First-principles data

With r²SCAN, we obtain for D022-TiGa3 (I4/mmm) (no spin) a density of 6.91 g/cm³, a cohesive energy of 3.70 eV/atom and a states at Fermi level of 0.328 per eV per atom.
With r2SCAN+rVV10, we obtain for monoclinic Al2RhSe5 (C2/m) a density of 5.26 g/cm³, an energy above competing phases of 31 meV/atom and a cohesive energy of 4.14 eV/atom.
With r2SCAN+rVV10, we obtain for triclinic Co2Zn3Sb4 (P-1) a density of 8.15 g/cm³, an energy above competing phases of 85 meV/atom, a cohesive energy of 2.95 eV/atom and a states at Fermi level of 0.22 per eV per atom.
With r²SCAN, we obtain for tetragonal TaFe3 (I-42d) a density of 11.02 g/cm³, an energy above competing phases of 2 meV/atom, a cohesive energy of 5.55 eV/atom and a states at Fermi level of 0.69 per eV per atom.